{"formula": "H-covered Si(001)-2×1 with unrebonded SB steps", "case": "reaction SiCl4(g) + H* → SiCl3* + HCl(g) (exchange with a surface group; the two bonds swap partners) at a surface Si atom at a step's edge, 4.73 nm² cell", "xc": "r²SCAN+rVV10", "remark": "not checked against measurements", "activation energy from the adsorbed state [eV]": 2.59, "transition-state energy relative to the separated reactants [eV]": 2.28, "reverse barrier from the adsorbed products [eV]": 1.60, "overall activation energy, largest rise from any state to a later one, with desorption included [eV]": 2.59}
{"formula": "α-cristobalite SiO₂(101) with 4.9 Q3 silanols (single Si-OH) per nm²", "case": "reaction O-Si(nPr)(OMe)2* + H2O + H2O → O-Si(nPr)(OH)(OMe)* + MeOH + H2O (co-reactant's ligand exchange; following O-H* + Si(nPr)(OMe)3 → O-Si(nPr)(OMe)2* + MeOH; the grafted Si is bonded to one O of the surface), periodic surface cell, 1.63 nm²", "xc": "ωB97M-V//r²SCAN+rVV10", "remark": "r2SCAN+rVV10 missed its lab check on barriers", "activation energy from the adsorbed state [eV]": 1.30, "transition-state energy relative to the separated reactants [eV]": 0.18, "reverse barrier from the adsorbed products [eV]": 1.10, "overall activation energy, largest rise from any state to a later one, with desorption included [eV]": 1.35}
{"formula": "(2×1)-reconstructed Si₀.₅Ge₀.₅(100) surface with each dimer atom terminated by one fluorine atom", "case": "etch step (*GeF)(*Si)2SiF + HF(g) → (*Si)2SiF2 + *GeHF (HF breaking the Si-Ge dimer bond), initial d(Si–F) = 1.60 Å, d(Si–Si) = 2.35 and 2.36 Å, d(Si–Ge) = 2.47 Å at the reacting Si, 2.47 Å bond cleaved, 1.22 nm² supercell", "xc": "rev-vdW-DF2//r²SCAN+rVV10", "remark": "r2SCAN+rVV10 missed its lab check on barriers; one random arrangement of the alloy", "activation energy from the adsorbed state [eV]": 1.20, "transition-state energy relative to the separated reactants [eV]": 0.78, "reverse activation barrier [eV]": 2.32}